Crystal & Space group & System & Method & Result \\
\hline
CdPO$_3$ & R3, No. 146 & +2.4% [0001] uniaxial strain & GGA-PBEsol & unit-cell parameter a 5.561 Å; c-axis length 18.86 Å; ρ 3.775 g/cm³; average nearest-neighbour interatomic distance 1.693 Å; shortest O–X distance (X in the first shell) 1.494 Å; maximum first-shell bond length around oxygen 1.620 Å \\
Zr$_3$Mg & Pm-3n, No. 223 & - & SevenNet-0 (machine-learned potential) & Voigt–Reuss–Hill shear modulus 15.68 GPa; polycrystalline Young's modulus (Hill) 44.02 GPa; elastic modulus C$_{11}$ 116.8 GPa; elastic modulus C$_{12}$ 55.35 GPa; elastic modulus C$_{44}$ 9.65 GPa; polycrystalline Poisson's ratio ν (Hill average) 0.403 \\